Calculated properties

MoSmBa₂O₆ (P1̄, triclinic) by r²SCAN+U and HSE06 => optical permittivity ε_opt 4.60, ionic part of the relative permittivity 32.5, refractive index n 2.14, linear birefringence 0.032, optical reflectivity at photon energies below E_g 0.132, electronic part of the polarisability (α_el) 20.0 Å³ per formula unit
BaCu2F8 (C2) by r2SCAN => optical permittivity ε_opt 3.50, ionic part of the relative permittivity 3.35, refractive index n 1.87, linear birefringence 0.286, optical reflectivity at photon energies below E_g 0.092, electronic part of the polarisability (α_el) 17.9 Å³ per formula unit
PdCaSeO₆ (P312, trigonal) by HSE06 => optical permittivity ε_opt 4.48, refractive index n 2.12, linear birefringence 0.507, optical reflectivity at photon energies below E_g 0.128, electronic part of the polarisability (α_el) 13.9 Å³ per formula unit
Ag₃P₁₁ (Cm, monoclinic) by r2SCAN => optical permittivity ε_opt 10.5, ionic part of the relative permittivity 0.45, refractive index n 3.25, linear birefringence 0.131, optical reflectivity at photon energies below E_g 0.280, electronic part of the polarisability (α_el) 52.2 Å³ per formula unit